First-principles data

Q: What does r2SCAN meta-GGA give for Sc$_3$SbS$_3$ (Cm, No. 8)?
A: The average Sc-site bond length (4 nearest neighbors) is 2.583 angstrom.